First-principles data

[LAK ΔSCF on r2SCAN geometries] amorphous indium gallium zinc oxide with an atomic ratio of In:Ga:Zn = 1:1:2, Zn atom (neighbours O at 1.90, 1.95 and 2.08 Å; H at 1.61 Å; nearest metal In at 3.21 Å; 1.61 Å from the defect) at interstitial H (charge -1; as H on metal; nearest metals Zn at 1.6 Å, Ga at 1.8 Å, Zn at 2.9 Å, Ga at 3.0 Å and Ga at 3.3 Å) (remark: not checked against measurements; a learned potential made the glass; usually not the lowest form at this charge; includes a lasting rearrangement of the glass; without the cell's charged background, about 0.2 eV higher per unit of positive charge): E_B(Zn 2p) − ⟨E_B(Zn 2p, defect-free film)⟩ = -0.62 eV
[r2SCAN+rVV10//rev-vdW-DF2] MoO3 on Mo(321), slab cell with a surface area of 1.11 nm² (remark: not checked against measurements; at best metastable in rev-vdW-DF2): average binding energy per adsorbate at 5.4 per nm², with negative meaning bound = -7.08 eV
[r2SCAN meta-GGA] interstitial oxygen near the interface between amorphous ZrO2 and the underlying amorphous SiO2, 0.6 Å from interface 1 in a-ZrO2, bonded to 2 O for q = +2 and to 2 Si + 1 Zr for q = -2 (remark: one site in one model; the defect moves or rebonds away from this site; its depth differs with its charge; the same calculation in HSE06 missed its lab check): U_eff (q = +1) = 1.48 eV
[LAK with a full core hole on r2SCAN geometries] amorphous gallium zinc oxide with an atomic Ga:Zn ratio of 1:5, O atom (neighbours Zn at 1.96 Å (which has 4 O), Zn at 1.99 Å (3 O), Zn at 2.06 Å (4 O), Zn at 2.10 Å (5 O); 2.49 Å from the defect) at an O vacancy (charge 0; the missing O was bonded to 1 Ga and 2 Zn; nearest metals Zn at 1.6 Å, Zn at 1.6 Å, Ga at 1.6 Å, Zn at 3.2 Å and Zn at 3.4 Å), 1 eV line broadening, absolute energy scale set by the measured peak of ZnO (remark: such values missed their lab check; a learned potential made the glass): O K-edge XANES onset energy at σ = 0.25 Mb = 530.94 eV, centre of gravity of the oxygen K-edge X-ray absorption spectrum over 528–548 eV = 538.58 eV, oxygen K-edge absorption peak energy (1st of 3 peaks) = 534.1 eV, O K-edge XAS peak position (peak 2 of 3) = 540.2 eV, photon energy at the 3rd of 3 O K-edge absorption maxima = 542.9 eV
[PBEsol on HSE06 geometries] aluminum nitride, complex of a Be substitutional on Al and a Ca substitutional on Al, charge -1, spin 1/2, about C1 symmetry, nucleus: Ca with 5 N at 2.18 to 2.92 Å, part of the defect, 2.21 Å from the atom with the most spin (remark: the isotropic part lacks core polarization): isotropic ⁴³Ca hyperfine coupling a = -5.26 MHz, anisotropic ⁴³Ca hyperfine constant b (A∥ = a + 2b) = -7.93 MHz
[HSE06 hybrid DFT] As dangling bond (one As, one Ga, one In back-bond) with Se replacing the As, near the Al2O3/As-terminated In0.5Ga0.5As(001) interface, interface 1 (Al2O3 on the upper As-terminated In0.5Ga0.5As(001) face), 0.9 Å into the In0.5Ga0.5As (remark: one site in one model): net spin polarization N↑ − N↓ in charge state -1 = 1 Bohr magnetons, Se–Ga bond length, the shortest bond of the Se atom, in charge state -1 = 2.424 Å, IAO partial charge on Se (charge state -1) = -0.33 e, largest local magnetic moment by Hirshfeld analysis, on As, charge state -1 = 0.66 Bohr magnetons
[HSE06 hybrid DFT] ordered ZnSe0.25S0.75 (No. 215), Mo interstitial, chemically ordered alloy (remark: a lower state may be missing; less sure for a partly filled d or f shell; the host's gap may be too narrow; this method missed its lab check): (2+/3+) triple donor level above the valence band = 0.73 eV, (2+/3+) triple donor level below the conduction band = 2.30 eV, (+/2+) double donor level above the valence band = 1.63 eV, (+/2+) double donor level below the conduction band = 1.41 eV, (0/+) donor level above the valence band = 2.55 eV, donor ionization energy (0/+) = 0.49 eV
[HSE06 hybrid DFT] V_O–NH complex near the o-Hf0.5Zr0.5O2(100)/a-SiO2 interface, located 0.3 Å inside the orthorhombic Hf0.5Zr0.5O2 layer from interface 1 (remark: one site in one model; shallow levels aren't counted; the passivant doesn't stay bonded at the defect; the defect moves or rebonds away from this site; includes a wider rearrangement of the stack; a more oxidized form may be more stable; its depth differs with its charge): most stable charge state for E_F at the valence band maximum of orthorhombic Hf0.5Zr0.5O2 = 6 e, q_stable at E_F = E_CBM of orthorhombic Hf0.5Zr0.5O2 = -1 e
[PBEsol on r2SCAN+rVV10 geometries] orthorhombic (Pca2_1) Hf0.5Zr0.5O2(001) ferroelectric capacitor with O-terminated RuO2(100) electrodes at zero bias, 8 cation planes thick, ordered alloy, rutile RuO2 strained to fit the film, abrupt single-domain model, polarization counted from cubic fluorite, with 1/2 O removed and 1/2 N added for each outermost cation at its top interface, polarized toward the top interface (remark: not checked against measurements; an electrode reconstructed; an energy is sensitive to spin; the film became distorted at an interface; the reference film became distorted at an interface; includes any change in the interface's reconstruction): energy change from the stoichiometric interface (relative to O2 and N2 at 0 K, uncorrected) = 2.94 eV per O replaced
[r2SCAN meta-GGA] amorphous indium gallium zinc oxide with an atomic ratio of In:Ga:Zn = 2:1:2, O atom (bonded to 3 In; 2.66 Å from the defect) at an O vacancy holding two H (charge 0; as two H on metals; the missing O was bonded to 1 In, 1 Ga and 1 Zn; nearest metals Ga at 1.7 Å, Zn at 2.1 Å, In at 2.2 Å, Zn at 3.4 Å and Ga at 3.5 Å) (remark: such values missed their lab check; a learned potential made the glass): ¹⁷O C_Q = 6.06 MHz, quadrupolar asymmetry = 0.49
[DD-PBE0 on HSE06 geometries] diamond cubic Si (Fd-3m), C on Si's site next to Te on Si's site, charge +1, spin 1/2, about C3v symmetry, nucleus: Te with 3 Si at 2.58 Å, part of the defect, 2.97 Å from the atom with the most spin (remark: sensitive to the k-mesh): N↑ − N↓ in the atom's Voronoi cell = 0.051 electrons
[r2SCAN meta-GGA] wurtzite GaN with Li on 4.17% of the cation sites and Ta on 4.17% of the cation sites, stress-free, one quasi-random Ga44Li2Ta2N48 cell (remark: not checked against measurements): square of the thickness-mode electromechanical coupling factor k_t = 1.7 %
[DFT (PBEsol)] hydroxyl-terminated α-Al2O3(0001) (15.3 μ-OH/nm²), band of the rock of CH3 bonded to Si (the 2nd highest in wavenumber of 3 such; 2 modes per cell) at the reacting site before the step O-SiMe3* + ZnEt2 → O-ZnEt* + SiMe3Et (earlier: SiMe3(NMe2) binds at O-H and loses NMe2 as HNMe2), 1.4 nm² per periodic cell (remark: not checked against measurements; rough, from few k-points): per-cell infrared absorption intensity summed over x and y in the surface plane = 440 km/mol
[ωB97M-V/C-PCM//B3LYP-D4] the aqueous cleavage of the Si-Ge bond of SiH2(OH)-GeH3 (a cluster model of SiGe) by HF2⁻ with NH4⁺, 3 further explicit waters, etchant at 1 mol/L, its parts already together, associative path (remark: this method missed its lab check): G(reactant complex) − G(separated reactants) at 25 °C = 24.9 kJ/mol, relative Gibbs free energy of TS1 (Si-F bond forming and 2 H transfers, 25 °C, separated reactants set to zero) = 65.3 kJ/mol, ΔG(INT1, adduct) at 25 °C relative to separated reactants = 37.8 kJ/mol, G_rel(TS2) at 25 °C (Si–Ge bond rupture, isolated reactants = 0) = 48.6 kJ/mol, G(INT2) − G(separated reactants) at 25 °C (bond broken, new group on the center) = 37.7 kJ/mol, ΔG‡ of TS3 (step with 3 H transfers) with respect to the separated reactants at 25 °C = 44.3 kJ/mol
[rev-vdW-DF2] (001) facet of monoclinic HfO2 hydroxylated to 7.6 bridging OH sites per nm², band of the O-H stretch of hydrogen-bonded OH bonded to two Hf (3 modes per cell) at the reacting site before the step O-H* + MoO2Cl2 → O-MoO2Cl* + HCl, 1.1 nm² per periodic cell (remark: not checked against measurements): infrared intensity I_⊥ (per cell, field perpendicular to the surface plane) = 9.4 km/mol
[r2SCAN meta-GGA] Ru (P63/mmc), Mo-F pair (Mo on Ru's site and F off-centre on a vacant Ru site), 96-site supercell, 2.08 Å apart, on lattice sites 2.65 Å apart, sharing 2 host neighbours, F beside 2 Ru (remark: this method missed its lab check on indium's pairs in Cu and Ag; may include binding to the vacancy beside F; the interaction reaches far, so further shells and periodic images may matter): binding energy E_b (positive values indicate an attractive interaction) = 0.458 eV
[TASK] an As vacancy near the interface of Al2O3 on Ga-terminated GaAs(001), 1.7 Å into the GaAs from interface 1, the upper cation-terminated (001) face of GaAs against Al2O3 (remark: one site in one model; a metastable level in HSE06; the defect moves or rebonds away from this site; includes a wider rearrangement of the stack; a lower state of another sort isn't counted; the same calculation in HSE06 missed its lab check): +1/0 trap level above the GaAs valence band edge = 0.93 eV
[r2SCAN meta-GGA] magnesia, complex of a B substitutional on Mg and a Ga substitutional on Mg, defect charge 0, Cs point symmetry: average B–O bond length over 2 bonds to the defect B = 1.381 Å, total spin magnetic moment = 0 Bohr magnetons
[PBEsol on rescaled r2SCAN geometries] tantalum mononitride (No. 187), freestanding (0001) thin film (t = 1.3 nm), 9 atomic layers, Ta-terminated on both sides, ordered F adlayer of 6.7 atoms/nm² on the top surface (remark: a slightly lower magnetic state may exist): DOS at E_F per conductor atom = 0.205 states/(eV atom)
[harmonic transition-state theory on RPBE//rev-vdW-DF2] the reaction Ni(CH3C(CH2)CH3)* → Ni* + CH3C(CH2)CH3* on Al-terminated NiAl(100) (remark: the barrier may be too low, as DFT didn't follow the whole path): log10 of the forward rate constant in s⁻¹ at 200 °C = 2.1, log10 of the forward rate constant in s⁻¹ at 300 °C = 3.9, log10 of the forward rate constant in s⁻¹ at 400 °C = 5.2, log10 of the backward rate constant in site⁻¹ s⁻¹ at 300 °C and unit coverages = 4.5
[r2SCAN meta-GGA] amorphous indium zinc oxide with an atomic In:Zn ratio of 5:1, O atom (bonded to 3 In; 3.00 Å from the defect) at an O vacancy holding one H (charge -1; as H on metal; the missing O was bonded to 3 In; nearest metals In at 1.8 Å, In at 2.1 Å, In at 2.4 Å, In at 3.4 Å and In at 3.6 Å) (remark: such values missed their lab check; a learned potential made the glass; it may ionize in a larger cell; metals trap two of the electrons, and in HSE06 such forms are almost never as stable as charge +1): ¹⁷O C_Q = 4.86 MHz, quadrupolar asymmetry = 0.64
[HSE06 hybrid DFT] a Ga vacancy near the interface of pseudomorphic Al0.5Ga0.5N on GaN(0001), 6.2 Å into the GaN from interface 1, the Ga face, (0001), of GaN against Al0.5Ga0.5N, at a site bonded to 4 N (remark: one site in one model; the defect moves or rebonds away from this site; this method missed its lab check): ε_vert(+4→+3) − E_VBM(GaN) = 1.23 eV, lattice relaxation energy following the vertical +4 → +3 transition = 1.06 eV, ε_vert(+3→+4) − E_VBM(GaN) = -0.64 eV, lattice relaxation energy following the vertical +3 → +4 transition = 0.82 eV, configuration coordinate displacement ΔQ for the +4/+3 transition = 2.0 amu^½ Å
[DLPNO-CCSD(T)/CBS//B3LYP-D4 plus ωB97M-V/SMD solvation] the aqueous cleavage of the Si-O bond of SiF3-OSiH3 (a cluster model of SiO2) by OH⁻, no further explicit waters, etchant at 1 mol/L, associative path (remark: this method missed its lab check; no saddle was found, so a constrained structure stands in for it; with so few waters the separated reactants lie too high, so the etchant seems too reactive): G(TS1) − G(separated reactants) for Si–O formation at 25 °C = 20.6 kJ/mol
[HSE06-D3(BJ)//r2SCAN+rVV10] MgF2(110), reaction Mg(C2H5)* + F* + Zn(C2H5)2(g) → Mg(C2H5)2* + ZnF(C2H5)(g) at a top Mg atom (originally bonded to 5 F), 1.58 nm² cell (remark: not checked against measurements): ligand uptake energy (negative = exothermic) = 2.47 eV